Task: estimate the rSCAN result for AuCs2As (space group Cmcm, #63).
Answer: calculated band gap 1.1 eV

Task: estimate the vdW-DF3-opt1 result for Nb2Ti (space group Fd-3m, #227) (on the lattice of TiW2).
Answer: density of states within about 0.2 eV of the Fermi level 1.886 states/eV per atom

Q: What does GGA-PBEsol give for Co4AlTi3 (space group Im-3m, #229)?
A: The calculated band gap is 0.0 eV.

Task: estimate the GGA-PBEsol result for CaC2N2SeS (space group P-1, #2) (remark: doubtful: it relaxed to a cell whose proportions differ from the given one's by over 8%).
Answer: bulk modulus 29 GPa

Q: What does HISS give for AlPt3 (space group P-6m2, #187)?
A: The density of states within about 0.2 eV of the Fermi level is 0.312 states/eV per atom.

Q: What does r²SCAN give for Al2Cs2N2S (space group C2/m, #12)?
A: The lowest optical phonon at the zone centre (negative if imaginary) is 49.48 cm⁻¹, the mean electronic relative permittivity is 4.498 and the long-wavelength refractive index (mean over directions) is 2.121.

Q: What does PBE0 give for TaFeSrBaO6 (space group F-43m, #216) (remark: not the ground state)?
A: The magnetic moment is 0.5 μB/atom.

Q: What does GGA-PBEsol give for TiTlCsCl5Br (space group Imm2, #44)?
A: The calculated band gap is 1.8 eV.

Q: What does r²SCAN give for ScCuOS (space group R-3m)?
A: The hole mass (harmonic mean over directions) is 0.862 m_e.

Q: What does r²SCAN give for B3N2As (space group P3m1, #156)?
A: The volume is 8 Å³/atom.

Task: estimate the r²SCAN result for AuIr4Lu (space group F-43m, #216).
Answer: formation energy -0.2 eV/atom

Task: estimate the OFR2 result for AlCu2Ni2 (space group I4/mmm, #139) (+1% biaxial strain in the (001) plane).
Answer: density of states within about 0.2 eV of the Fermi level 0.452 states/eV per atom